Computed values

HSE06 + Boltzmann transport with a constant mean free path predicts that IrIn3 (P42/mnm) (r2SCAN structure) (remark: not checked against measurements) has an orbital contribution to the transverse MR ratio (3-axis avg., B·λ = 100 T·nm) of 3.1 %, an orbital contribution to the transverse MR ratio (3-axis avg., B·λ = 1000 T·nm) of 100 %, a longitudinal orbital MR (three-axis average, field × mean free path = 100 T nm) of 2.3 % and a longitudinal orbital MR (three-axis average, field × mean free path = 1000 T nm) of 48 %. LAK + Boltzmann transport with a constant mean free path predicts that BaCu6As2 (barium copper arsenide) (No. 123) (at the r2SCAN equilibrium geometry) (remark: not checked against measurements) has an orbital contribution to the transverse MR ratio (3-axis avg., B·λ = 100 T·nm) of 1.2 %, an orbital contribution to the transverse MR ratio (3-axis avg., B·λ = 1000 T·nm) of 29 %, a longitudinal orbital MR (three-axis average, field × mean free path = 100 T nm) of 0.47 % and a longitudinal orbital MR (three-axis average, field × mean free path = 1000 T nm) of 6.2 %. r2SCAN with spin–orbit coupling + Boltzmann transport with a constant mean free path predicts that pentamagnesium digallide (No. 72) (DFT-r2SCAN optimised structure, c0 < a0 < b0) (remark: not checked against measurements) has an orbital contribution to the transverse MR ratio (3-axis avg., B·λ = 100 T·nm) of 3.9 %, an orbital contribution to the transverse MR ratio (3-axis avg., B·λ = 1000 T·nm) of 72 %, a longitudinal orbital MR (three-axis average, field × mean free path = 100 T nm) of 2.0 % and a longitudinal orbital MR (three-axis average, field × mean free path = 1000 T nm) of 26 %. r2SCAN + Boltzmann transport with a constant mean free path gives YRhIn intermetallic (No. 189) (at the r2SCAN equilibrium geometry) (remark: not checked against measurements) an orbital contribution to the transverse MR ratio (3-axis avg., B·λ = 100 T·nm) of 3.3 %, an orbital contribution to the transverse MR ratio (3-axis avg., B·λ = 1000 T·nm) of 58 %, a longitudinal orbital MR (three-axis average, field × mean free path = 100 T nm) of 2.1 % and a longitudinal orbital MR (three-axis average, field × mean free path = 1000 T nm) of 31 %.